At the r²SCAN+rVV10 level, the band of the S-H stretch of hydrogen-bonded SH2 bonded to Zn (the higher in wavenumber of 2 such; one mode per cell) at the reacting site after the step S-H* + MoO2Cl2 → S-MoO2Cl* + HCl on sphalerite-type ZnS(110) with a 2:1 mix of molecular and dissociated (SH + H) H2S, totaling one molecule per surface Zn (cell covering 1.2 square nanometres) (remark: the product may have lower forms) shows a harmonic frequency ω of 2546 cm-1 and a harmonic band position after H → D exchange of 1828 cm-1.
At the DFT-r2SCAN level, a defect pair of a carbon substitutional on phosphorus and an oxygen substitutional on phosphorus (C(P)–O(P)) in ZB InP (charge 0, Cs symmetry, atom: the defect's O, with 3 In as neighbours) (remark: the structure may be metastable in r2SCAN) shows an Einstein frequency along the stiffest axis (all other atoms fixed) of 379 cm-1, a single-atom vibrational frequency along the axis of intermediate stiffness with all other atoms frozen of 375 cm-1 and a single-atom vibrational frequency in the softest direction with all other atoms frozen of 216 cm-1.
According to r²SCAN+rVV10, the band of the wag of H bonded to Ru and Si (2 modes per cell) at the reacting site after the step SiH3(NiPr2) → SiH3* + NiPr2* on bare Ru(0001) (1.0 nm² cell) (remark: not checked against measurements; the product may have lower forms) has an integrated IR absorption intensity per cell, polarised along the surface normal of 0.0 km/mol.
At the DFT-r2SCAN level, In on Zn's site next to a vacancy of Zn in wurtzite ZnO [P63mc] (net spin 2 μB at charge +1 and 1 μB at charge 0) (remark: one charge would lose its carrier to a band; depends on the cell's size; such energies were too low in their lab check) shows an E_em^vert (e⁻ capture, initial q = +1) of 1.16 eV and a vertical absorption energy for exciting a valence band electron to the defect at charge +1 of 0.10 eV.
At the HSE06 on r²SCAN geometries level, an O atom (bonded to 3 In and 1 Zn; 2.80 Å from the defect) at an O vacancy holding two H (charge 0; as two H on metals; the missing O was bonded to 3 In; nearest metals In at 2.0 Å, In at 2.3 Å, In at 2.5 Å, Zn at 2.9 Å and In at 3.4 Å) in amorphous In-Zn-O with In:Zn = 5:1 (remark: such values missed their lab check; a learned potential made the glass) shows a nuclear quadrupole coupling constant C_Q of ¹⁷O of 2.97 MHz.
According to HSE06 on r²SCAN geometries, an In atom (bonded to 6 O; 2.63 Å from the defect) at interstitial H (charge -1; as a hydroxyl; nearest metals Ga at 2.3 Å, Zn at 2.5 Å, In at 2.6 Å, In at 2.8 Å and Zn at 2.8 Å) in amorphous In-Ga-Zn-O (In:Ga:Zn = 3:1:2) (remark: such values missed their lab check, which had only other elements; a learned potential made the glass; it may ionize in a larger cell; metals trap two of the electrons, and in HSE06 such forms are almost never as stable as charge +1) has a quadrupole coupling constant C_Q of ¹¹⁵In of -155 MHz.
At the ωB97X-D3(BJ) level, the reactant complex of the gas-phase ligand exchange Ti(CH3)Cl3 + Al(N(CH3)2)3 → Ti(N(CH3)2)(CH3)Cl2 + Al(N(CH3)2)2Cl (in the singlet electronic state) shows an Al-Cl internuclear distance for the bond formed in going from reactants to products of 3.81 Å and a Mayer bond index of the Al-Cl bond that the reaction creates of 0.00.
According to harmonic transition-state theory on optB88-vdW//rev-vdW-DF2, the reaction cyclo[CH(SiI2)CHCHCHCH]* → cyclo[CH(SiI)CHCHCHCH]* + I* on Si/Ti-terminated Ti5Si3(0001) (remark: the same calculation in rev-vdW-DF2 missed its lab check on barriers; the program warned about an electronic state; the surface itself rearranges) has a log₁₀(k_−1/s⁻¹), reverse step, per site with θ = 1 for each reacting adsorbate, T = 300 °C of -4.7.
At the r²SCAN+rVV10 level, polar orthorhombic (Pca21) ZrO2 with Zn on 3.12% of the cation sites and compensating vacancies on 1.56% of the O sites ((001)-oriented film at +2% epitaxial strain, biaxial, one Zr31ZnO63 special quasirandom structure, uniform switching in which polar layers become spacers and vice versa) shows a volume per cation site at the transition state of 35.02 Å^3 and a calculated VBM–CBM gap (at the transition state) of 3.90 eV.
According to DFT-HSE06, a defect pair of carbon at a substitutional site and zinc at a substitutional site (C(Si)–Zn(Si)) in c-Si (lowest formation energy configuration for each q) (remark: the spin is unsure) has a trap level E_t − E_v (0/−) of 0.35 eV, a pressure dependence of the (0/-1) level above E_V, d(E_T − E_V)/dP of -7 meV/GPa and a linear pressure coefficient of E_CBM − ε(0/-1) of -10 meV/GPa.
According to DFT-PBEsol, a single Nb adatom at an A step (with a square microfacet) of Al(111) (remark: the same calculation in r2SCAN+rVV10 missed its lab check on metal adatoms; the adatom is metastable, as it's lower once it enters or rearranges the surface; functionals disagree on its spin) has an E_ads at the step foot (vs. free atom, negative = bound) of -6.020 eV.
At the r²SCAN ΔSCF on r²SCAN+rVV10 geometries level, a Cl atom (in Cl2OW; bonded to W) of reacted WOCl4 (split into Cl2OW (on Co and Si), Cl (on Si) and Cl (on Co and Si)) on bare CoSi2(111), ending in a Si-Co-Si trilayer (coverage 0.91 per nm²) (remark: not checked against measurements; other products may be lower) shows a Cl 2p3/2 binding energy shift relative to Cl bonded to W in gas-phase WOCl4 (work function of the adsorbate-free surface added) of -2.85 eV, a Cl 2p3/2 BE shift, initial-state part (adsorbate-free surface WF added, reference: Cl bonded to W in gas-phase WOCl4) of -0.56 eV and an electronic relaxation part of the work-function-corrected chlorine 2p3/2 XPS shift vs. Cl attached to W in WOCl4 vapour (Φ of the adsorbate-free surface added) of -2.29 eV.
At the rev-vdW-DF2 level, SiH3 adsorbed on Si-terminated tetragonal WSi2(112) precovered with 14.5 O per nm² (1.24 nm² cell) (remark: the surface itself rearranges; the layer has a lower arrangement that the search missed; may include a further rebuilding of the surface) shows a Bader net charge Q_ads of 0.11 e, a change in surface work function after adsorption of -0.10 eV and an upper end of the adsorbate's harmonic vibrational spectrum of 2173 cm-1.
At the DFT-PBEsol level, a monolayer of NbOI2-structured NbOClI with its Cl above and its I below (geometry optimization started from a polar phase) (remark: not checked against measurements) shows a valence band maximum with respect to the top-surface vacuum level of -6.038 eV and a conduction band edge E_c relative to the vacuum level on the upper side of -5.330 eV.
At the RPBE//r²SCAN+rVV10 level, the reaction H(surface) + HBr(g) → Br(surface) + H2(g) on 4H-SiC(000-1)–H (one H per topmost C) after Br substitution at 12.2 sites per nm² (simulation cell with a 0.98 nm² cross-section parallel to the surface) (remark: r2SCAN+rVV10 missed its lab check on metals; a rebuilt layer, which a real surface needn't reach; on the hexagonally stacked one of this polytype's two terraces) shows a cumulative average reaction energy up to this coverage, starting from zero of 1.85 eV and an avg. reaction energy, initial coverage 9.2 nm⁻², final coverage as stated of 2.19 eV.
According to ωB97M-V//ωB97X-D3(BJ), gaseous RuH(acac)2 (acac: acetylacetonate) has a spin multiplicity M of the ground electronic state of 2.
According to RPBE on rescaled r²SCAN geometries, a freestanding [100]-oriented nanowire, 0.48 nm in diameter, of AuAl2 [Fm-3m] (wire stoichiometry Al4Au2, 6 atoms in the 1D unit cell) has a Fermi-level DOS per atom of 0.512 states/(eV atom).
At the HSE06 on r²SCAN+rVV10 geometries level, monoclinic (P21/c) HfO2 with Y on 12.5% of the cation sites and Mo on 6.25% of the cation sites (stress-free, one quasi-random Hf26Y4Mo2O64 cell) (remark: not checked against measurements) shows a highest occupied state relative to that of the ferroelectric Pca2_1 phase (anion alignment) of 0.07 eV and a CBM position referenced to the CBM of the polar Pca21 phase, using anion alignment of -0.01 eV.
According to ωB97M-V/C-PCM//B3LYP-D4, the aqueous cleavage of the Zr-O bond of Zr(OH)F2-OZr(OH)3 (a cluster model of ZrO2) by HF (3 further explicit waters, etchant at 1 mol/L, a path on which the metal first binds the new group) (remark: this method missed its lab check; the metal has fewer neighbors than in many solids, so may react far more easily than its film; the metal may hold too few waters; ωB97M-V's barriers on metals are below measured ones; forms with a further bridge, which can be much lower, were left out) has a Gibbs free energy of activation ΔG‡ at 25 °C for the greatest climb from the reactants or any previously reached minimum of 65.0 kJ/mol and a log₁₀(k_TST/s⁻¹) per bond (25 °C, [etchant] = 1 M) of 1.4.
According to r²SCAN with half a core hole, an O atom (neighbours Ga at 1.91 Å (which has 4 O), In at 2.11 Å (5 O), In at 2.26 Å (6 O), In at 2.30 Å (6 O)) in amorphous In-Ga-Zn-O (In:Ga:Zn = 10:1:1) (defect-free, melt-quenched sample 6, broadened by 1 eV, energy scale aligned to the experimental peak of ZnO) (remark: such values missed their lab check; a learned potential made the glass) has a X-ray absorption onset E_onset at the O K edge (0.25 Mb criterion) of 532.02 eV, a center of gravity of the O K-edge absorption from 528 to 548 eV of 538.61 eV, an O K-edge NEXAFS peak position (1st of 2) of 534.0 eV and a photon energy of O K-edge absorption peak 2 of 2 of 537.7 eV.
According to DFT-r2SCAN, Cl segregant at the coincidence interface between Mo(110) and β-Si3N4(0001) (solute on an Mo site 1.3 Å from the interface, one per 1.05 nm², 15:2 cell match, 19.5° rotation, Si3N4 strain 3.6% and 1.5%) (remark: not checked against measurements; an idealized interface, with no sites tried inside the Si3N4; a lower structure may exist; a lower, rearranged form isn't counted) has a solute segregation energy, referenced to a substitutional site in bulk Mo (negative values favour segregation) of -2.13 eV.
According to DFT-r2SCAN, a BeSe(111) slab [F-43m] (20.9 Å thick slab, stepped cut, 7.31 × 7.31 Å surface cell, γ = 60°, Se atom 0.11 Å below the topmost atom on one of the two faces) (remark: may depend on the slab's thickness) has a Bader charge (lower of 2 distinct values) of -1.62 e, a Bader partial charge Q_B (max. of 2 distinct values) of -1.61 e, a distance from selenium to the closest beryllium atom (lesser of 2 distinct values) of 2.109 Å and a nearest-neighbor Se–Be distance (larger of 2 distinct values) of 2.239 Å.
At the ωB97M-V/SMD//B3LYP-D4 level, the aqueous cleavage of the Al-O bond of Al(OH)2(H2O)-OAl(OH)2(H2O) (a cluster model of Al2O3) by H2O2 (keeping its O-O bond) (3 further explicit waters, etchant at 1 mol/L, a path on which the metal first binds the new group) (remark: this method missed its lab check; includes the metal's uptake of water; the metal may hold too few waters; forms with a further bridge, which can be much lower, were left out) shows an electronic energy of the reactant complex relative to the isolated reactants of -93.0 kJ/mol, an electronic energy ΔE of intermediate 2 measured from the isolated reactants, with the bond retained and a new non-aqua ligand on the metal of -88.5 kJ/mol and an electronic energy of the third transition state (Al–O bond breaking with hydrogen transfer) with respect to the isolated reactants of -46.2 kJ/mol.
According to rev-vdW-DF2, the reaction TaCp(NH)(CO)* → TaCp(NH)* + CO* on N-terminated ε-TaN(10-11) (remark: this method missed its lab check) has an intrinsic activation energy of the surface step, from the adsorbed reactant of 1.13 eV.